NbTaO₄ (C2/m, monoclinic)
functional: DFT-r2SCAN
elongation of the crystal's equilibrium form: 1.18
flatness of the Wulff construction: 1.06
percentage area of the main crystallographic form in the equilibrium habit: 33 %
Wulff-shape surface energy Σγ_hkl A_hkl/ΣA_hkl: 1.076 J/m2
formation energy of a 5 nm nanoparticle: -2.701 eV/atom
particle sphericity from the Wulff construction: 0.90

Hf₅YN₆ (C2/m, monoclinic)
functional: DFT-r2SCAN
elongation of the crystal's equilibrium form: 1
flatness of the Wulff construction: 1.01
Wulff-shape surface energy Σγ_hkl A_hkl/ΣA_hkl: 1.569 J/m2
formation energy of a 5 nm nanoparticle: -1.721 eV/atom

Ga₅Ni₂Y (Immm, orthorhombic)
functional: DFT-r2SCAN
elongation of the crystal's equilibrium form: 1.04
flatness of the Wulff construction: 1.051
percentage area of the main crystallographic form in the equilibrium habit: 36 %
Wulff-shape surface energy Σγ_hkl A_hkl/ΣA_hkl: 1.18 J/m2
formation energy of a 5 nm nanoparticle: -0.356 eV/atom
particle sphericity from the Wulff construction: 0.93

V₂P (Pnma, orthorhombic)
functional: r2SCAN+rVV10
elongation of the crystal's equilibrium form: 1.07
flatness of the Wulff construction: 1.03
percentage area of the main crystallographic form in the equilibrium habit: 38 %
Wulff-shape surface energy Σγ_hkl A_hkl/ΣA_hkl: 2.323 J/m2
formation energy of a 5 nm nanoparticle: -0.659 eV/atom
particle sphericity from the Wulff construction: 0.94

Fe₅CaAs₃ (P2₁/m, monoclinic)
functional: DFT-r2SCAN
elongation of the crystal's equilibrium form: 1.02
flatness of the Wulff construction: 1.095
percentage area of the main crystallographic form in the equilibrium habit: 23 %
Wulff-shape surface energy Σγ_hkl A_hkl/ΣA_hkl: 1.04 J/m2
formation energy of a 5 nm nanoparticle: -0.190 eV/atom
particle sphericity from the Wulff construction: 0.93

β-AlLuB₄
functional: DFT-r2SCAN
elongation of the crystal's equilibrium form: 1.03
flatness of the Wulff construction: 1.17
percentage area of the main crystallographic form in the equilibrium habit: 54 %
Wulff-shape surface energy Σγ_hkl A_hkl/ΣA_hkl: 2.04 J/m2
formation energy of a 5 nm nanoparticle: -0.373 eV/atom
particle sphericity from the Wulff construction: 0.92

InNi₂Zr₂ (P4/mbm, tetragonal)
functional: DFT-r2SCAN
elongation of the crystal's equilibrium form: 1
flatness of the Wulff construction: 1.075
percentage area of the main crystallographic form in the equilibrium habit: 40 %
Wulff-shape surface energy Σγ_hkl A_hkl/ΣA_hkl: 1.80 J/m2
formation energy of a 5 nm nanoparticle: -0.305 eV/atom
particle sphericity from the Wulff construction: 0.96

YLa₃O₆ (R3̄, rhombohedral)
functional: DFT-r2SCAN
elongation of the crystal's equilibrium form: 1
flatness of the Wulff construction: 1.04
percentage area of the main crystallographic form in the equilibrium habit: 40 %
Wulff-shape surface energy Σγ_hkl A_hkl/ΣA_hkl: 1.01 J/m2
formation energy of a 5 nm nanoparticle: -3.583 eV/atom
particle sphericity from the Wulff construction: 0.93

Pb₂Sc₄C (I4/mmm, tetragonal)
functional: DFT-r2SCAN
elongation of the crystal's equilibrium form: 1
flatness of the Wulff construction: 2.057
percentage area of the main crystallographic form in the equilibrium habit: 53 %
Wulff-shape surface energy Σγ_hkl A_hkl/ΣA_hkl: 1.00 J/m2
formation energy of a 5 nm nanoparticle: -0.568 eV/atom
particle sphericity from the Wulff construction: 0.80

monoclinic ZrO₂ (P2₁/c, monoclinic)
functional: DFT-r2SCAN
elongation of the crystal's equilibrium form: 1.05
flatness of the Wulff construction: 1.12
percentage area of the main crystallographic form in the equilibrium habit: 47 %
Wulff-shape surface energy Σγ_hkl A_hkl/ΣA_hkl: 1.291 J/m2
formation energy of a 5 nm nanoparticle: -3.614 eV/atom
particle sphericity from the Wulff construction: 0.89
lab value: mean surface energy 2.9 J/m² (monoclinic, surface enthalpy, hydrated surface, averaged over facets, calorimetry on nanoparticles)

La2MgSnO6 (P21/c)
functional: DFT-r2SCAN
elongation of the crystal's equilibrium form: 1.044
flatness of the Wulff construction: 1.02
percentage area of the main crystallographic form in the equilibrium habit: 31 %
Wulff-shape surface energy Σγ_hkl A_hkl/ΣA_hkl: 1.33 J/m2
formation energy of a 5 nm nanoparticle: -2.938 eV/atom
particle sphericity from the Wulff construction: 0.93

PtNiSi₂ (P2₁/m, monoclinic)
functional: DFT-r2SCAN
elongation of the crystal's equilibrium form: 1.15
flatness of the Wulff construction: 1.08
percentage area of the main crystallographic form in the equilibrium habit: 15.8 %
Wulff-shape surface energy Σγ_hkl A_hkl/ΣA_hkl: 1.55 J/m2
formation energy of a 5 nm nanoparticle: -0.424 eV/atom
particle sphericity from the Wulff construction: 0.95

PdEu₂Ge (Amm2, orthorhombic)
functional: r2SCAN+rVV10
elongation of the crystal's equilibrium form: 1.03
flatness of the Wulff construction: 1.22
percentage area of the main crystallographic form in the equilibrium habit: 33 %
Wulff-shape surface energy Σγ_hkl A_hkl/ΣA_hkl: 0.911 J/m2
formation energy of a 5 nm nanoparticle: -0.556 eV/atom
particle sphericity from the Wulff construction: 0.92

Sc₂Si₂O₇ (P2₁/c, monoclinic)
functional: r2SCAN+rVV10
remark: with most of the surface rearranged
elongation of the crystal's equilibrium form: 1.11
flatness of the Wulff construction: 1.15
percentage area of the main crystallographic form in the equilibrium habit: 24 %
Wulff-shape surface energy Σγ_hkl A_hkl/ΣA_hkl: 1.351 J/m2
formation energy of a 5 nm nanoparticle: -3.298 eV/atom
particle sphericity from the Wulff construction: 0.92

Ga₅CoTi (P4/mmm, tetragonal)
functional: r2SCAN+rVV10
elongation of the crystal's equilibrium form: 1
flatness of the Wulff construction: 1.06
Wulff-shape surface energy Σγ_hkl A_hkl/ΣA_hkl: 1.32 J/m2
formation energy of a 5 nm nanoparticle: -0.181 eV/atom
particle sphericity from the Wulff construction: 0.93

Cu2CdGeTe4 (I-42m)
functional: r2SCAN+rVV10
elongation of the crystal's equilibrium form: 1
flatness of the Wulff construction: 1.14
Wulff-shape surface energy Σγ_hkl A_hkl/ΣA_hkl: 0.51 J/m2
formation energy of a 5 nm nanoparticle: -0.086 eV/atom
particle sphericity from the Wulff construction: 0.95
area fraction of {001} facets in the Wulff shape: 13 %